First-principles data

breakdown of CHCHCHCCHCH already adsorbed on ruthenium (10-11) into CHCHCCH* and C2H2* by harmonic transition-state theory on rev-vdW-DF2 (remark: this method missed its lab check on barriers) => log10 of the forward rate constant in s⁻¹ (200 °C) 5.9, log10 of the forward rate constant in s⁻¹ (300 °C) 7.2, log10 of the forward rate constant in s⁻¹ (400 °C) 8.2, log10 of the backward rate constant in s⁻¹ (300 °C, per site at unit coverages) 4.0